Simulation summary

crystal, space group, case, functional, remark, result
ordered Mg₀.₅Zn₀.₅O, Pmc2₁, "Ir on the Zn site, an ordered alloy", HSE06, a further charge may be stable, highest stable charge 3 e
GaAlSb2, P-4m2, "interstitial B, an ordered alloy", DD-RSH-CAM, a lower state may be missing; the guest may have taken a host atom's site; a further charge may be stable; this method missed its lab check, highest stable charge 1 e
CuAu-ordered Ga₀.₅Al₀.₅As, -, "vanadium on the Al site, an ordered alloy", r²SCAN with HSE06 band edges, this method missed its lab check, highest stable charge 0.00 e; lowest stable charge -1 e
anosovite-type Ta₃N₅, -, Pd interstitial, HSE06, a lower state may be missing; a further charge may be stable; this method missed its lab check, highest stable charge 2 e; lowest stable charge 0.00 e
ordered Ga₀.₇₅Al₀.₂₅P, P-43m, "Na on the Ga site, an ordered alloy", r²SCAN with HSE06 band edges, a charge may not be stable, highest stable charge 1 e
ordered Mg₀.₇₅Cd₀.₂₅Te, P-43m, "Ir on the Cd site, an ordered alloy", r²SCAN+rVV10 with HSE06 band edges, a charge may not be stable, highest stable charge 2 e
rhombohedral BaTiO3, R3m, Sb on Ba's site, r²SCAN with HSE06 band edges, a further charge may be stable, highest stable charge 3 e; lowest stable charge 1 e
ordered AlSb₀.₇₅As₀.₂₅, P-43m, "Si on the Al site, an ordered alloy", r²SCAN+rVV10 with HSE06 band edges, this method missed its lab check, highest stable charge 1 e; lowest stable charge 0.00 e
YAl₃N₄, Cm, "Ba on the Al site, an ordered alloy, on the 2a site with 4 N neighbours at a mean 1.96 Å", r²SCAN with HSE06 band edges, a further charge may be stable; this method missed its lab check, highest stable charge 0.00 e; lowest stable charge -1 e
tetragonal PbTiO3, P4mm, Er on Pb's site, HSE06, a further charge may be stable; this method missed its lab check, highest stable charge 1 e; lowest stable charge 0.00 e
zinc-blende ZnS, -, C on the Zn site, DD-RSH-CAM, a further charge may be stable, highest stable charge 2 e
ordered Mg₀.₂₅Zn₀.₇₅Se, P-43m, "C on the Se site, an ordered alloy", DD-RSH-CAM, a charge may not be stable; a further charge may be stable, highest stable charge 4 e
ordered In₀.₅Al₀.₅P, P-4m2, Cl interstitial, DD-RSH-CAM, a lower state may be missing; this method missed its lab check, highest stable charge 1 e; lowest stable charge -1 e
HfZrO4, Cmmm, Ce on Zr's site, HSE06, a charge may not be stable; a further charge may be stable; not checked against measurements, highest stable charge 0.00 e
BiSbTe₃, P2/m, "Mg on the Bi site, an ordered alloy", r²SCAN+rVV10 with HSE06 band edges, this method missed its lab check, highest stable charge 0.00 e; lowest stable charge -1 e
zinc-blende GaSb, -, Pb on the Ga site, HSE06, this method missed its lab check, highest stable charge 1 e; lowest stable charge 0.00 e
galena (PbS), Fm-3m, Ge on S's site, r²SCAN+rVV10 with HSE06 band edges, a further charge may be stable; this method missed its lab check, highest stable charge 0.00 e
ordered In₀.₂₅Al₀.₇₅As, P-43m, "I on the As site, an ordered alloy", DD-RSH-CAM, a further charge may be stable, highest stable charge 2 e; lowest stable charge 0.00 e
cubic perovskite SrTiO₃, -, Er on the Sr site, DD-RSH-CAM, a further charge may be stable; this method missed its lab check, highest stable charge 1 e; lowest stable charge 0.00 e
t-ZrO₂, -, Gd on the Zr site, DD-RSH-CAM, this method missed its lab check, highest stable charge 1 e; lowest stable charge -1 e
paratellurite (TeO₂), -, Pd interstitial, DD-RSH-CAM, a lower state may be missing; a further charge may be stable; this method missed its lab check, highest stable charge 4 e; lowest stable charge 0.00 e
cubic BN, -, Ce on the B site, HSE06, not checked against measurements, highest stable charge 1 e; lowest stable charge 0.00 e
sphalerite ZnSe, -, Au interstitial, DD-RSH-CAM, a lower state may be missing; a further charge may be stable; this method missed its lab check, highest stable charge 1 e; lowest stable charge -1 e
ordered Ga₀.₂₅Al₀.₇₅P, P-43m, "Si on the Ga site, an ordered alloy", DD-RSH-CAM, this method missed its lab check, highest stable charge 1 e; lowest stable charge 0.00 e